ωB97M-V//ωB97X-D3(BJ) gives gaseous NbOF (name: fluorooxoniobium) (remark: a ground state's spin is unsure) a Nb 5s component of the MO hosting the attached electron after geometry relaxation of the anion of 42 %, a Nb 4d component of the MO hosting the attached electron after geometry relaxation of the anion of 36 %, an O 2p component of the MO hosting the attached electron after geometry relaxation of the anion of 4 %, an added-electron orbital character not attributable to occupied free-atom shells (geometry-optimized anion) of 16 % and a √⟨r²⟩ of the excess-electron orbital at the anion's equilibrium structure of 1.9 angstrom.
ωB97M-V//ωB97X-D3(BJ) gives gaseous Nb(OMe) (name: methoxoniobium) a Nb 5s component of the MO hosting the attached electron after geometry relaxation of the anion of 87 %, an added-electron orbital character not attributable to occupied free-atom shells (geometry-optimized anion) of 9 % and a √⟨r²⟩ of the excess-electron orbital at the anion's equilibrium structure of 2.8 angstrom.
ωB97M-V//ωB97X-D3(BJ) predicts that gaseous NbOBr (name: bromooxoniobium) has a Nb 5s component of the MO hosting the attached electron after geometry relaxation of the anion of 50 %, a Nb 4d component of the MO hosting the attached electron after geometry relaxation of the anion of 28 %, an O 2p component of the MO hosting the attached electron after geometry relaxation of the anion of 6 %, an added-electron orbital character not attributable to occupied free-atom shells (geometry-optimized anion) of 14 % and a √⟨r²⟩ of the excess-electron orbital at the anion's equilibrium structure of 2.0 angstrom.